Simulation summary

hexagonal lanthanum(III) oxide(0001) surface (space group No. 164), 12.1 Å thick; HSE06@PBE; ionization energy 6.6 eV
α-cristobalite GeO2 (space group P41212), (100) surface, 10.0 Å film; PBE; ionization energy 8.1 eV
InCl, (001) film, about 9 Å thick; r²SCAN; ionization energy 5.2 eV
Mg4CdS5 (magnesium cadmium sulfide) (space group No. 119), (100) surface, 6.0 Å thick; r2SCAN+rVV10; ionization energy 6.2 eV
zinc-blende gallium(III) arsenide(110) surface (space group No. 216), 16.3 Å thick; HSE06@PBE; ionization energy 5.3 eV; vs experiment: ionisation energy = 5.49 eV ((110) face, photothreshold)
MgCdZnTe3 (space group P3m1), (11-20) surface, 9.1 Å film; PBE; ionization energy 5.5 eV
GeSn2N4 (space group P21/m), (010) surface, 8.3 Å film; RPBE; ionization energy 5.4 eV
Al2AsN(010) surface (space group No. 8), 8.9 Å thick; r²SCAN; ionization energy 4.6 eV
Mo4SSe7 (space group No. 8), atomically thin sheet, number of layers: 2; r2SCAN+D3(BJ) (remark: doubtful); ionization energy 5.1 eV
tetragonal SrHfO3 (space group I4/mcm), (100) surface, 5.8 Å film; PBEsol; ionization energy 5.0 eV
hexagonal yttrium(III) oxide(11-20) surface (space group No. 164), 3.6 Å thick; PBEsol; ionization energy 4.6 eV
As2Se3 (arsenic(III) selenide) (space group No. 12), atomically thin sheet, layer number N = 1; PBE0@PBE; ionization energy 5.8 eV
InGaN2 (indium gallium nitride) (space group No. 156), (11-20) surface, 8.3 Å thick; LDA; ionization energy 5.7 eV
Pt2PdSeS5, atomically thin sheet; r²SCAN (remark: doubtful); ionization energy 6.6 eV
thenardite (Na2SO4) (space group Fddd), (010) surface, 12.2 Å film; rSCAN; ionization energy 6.8 eV
KNaI2 (potassium sodium iodide) (space group No. 166), (11-20) surface, 9.4 Å thick; HSE06; ionization energy 6.2 eV
BiSb3S3Te3, neutral S-on-Te antisite defect (site 1 of 3) in a sheet, 20-site supercell; LAK (remark: doubtful); ionization energy 5.8 eV
r-boron nitride, atomically thin sheet, number of layers: 2; LDA (remark: doubtful); ionization energy 6.1 eV
GaAlN2 (gallium aluminum nitride) (space group No. 156), (11-20) surface, 4.8 Å thick; PBE; ionization energy 5.4 eV
wurtzite GaP (space group P63mc), (11-20) surface, 7.8 Å film; PBE; ionization energy 5.5 eV; vs experiment: GaP (F-43m): ionisation energy = 6.01 eV
Cd3S2Te(11-20) surface (space group No. 164), 8.0 Å thick; rev-vdW-DF2; ionization energy 5.2 eV
α-cadmium(II) sulfate(100) surface, 13.0 Å thick; PBEsol; ionization energy 7.6 eV
ferroelectric LiTaO3 (space group R3c), (11-20) surface, 7.7 Å film; PBE; ionization energy 6.9 eV
orthorhombic KCNS(010) surface, 9.9 Å thick; r2SCAN+rVV10; ionization energy 6.2 eV
AlBN2, (11-20) film, about 7 Å thick ({110} on the underlying cubic axes), with As for the outermost Al; HSE03; ionization energy 6.3 eV
zinc-blende SiGe (space group F-43m), (110) surface, 13.8 Å film, hydrogen-capped; PBEsol; ionization energy 4.4 eV
NbSe2Br2 (space group No. 2), atomically thin sheet, number of layers: 2; LDA; ionization energy 5.3 eV
Cs3K2Cl5 (cesium potassium chloride) (space group No. 123), (110) surface, 8.6 Å thick; PBE; ionization energy 5.3 eV
Cd5S3Te2(100) surface (space group No. 119), 6.6 Å thick; PBE+D4; ionization energy 5.1 eV
2H-SiC (space group P63mc), (10-10) surface, 8.0 Å film, hydrogen-capped; PBEsol; ionization energy 5.0 eV
In3Al2AsSb4 (space group R3m), (11-20) surface, 4.4 Å film; r²SCAN; ionization energy 5.2 eV
HgCdSTe(11-20) surface (space group No. 160), 8.9 Å thick; HSE06+D3(BJ)-ATM; ionization energy 5.9 eV